{"formula": "O6 Si2 Sn1", "sg": "No. 15", "xc": "DFT-r2SCAN", "enthalpy of formation [eV atom⁻¹]": -2.56}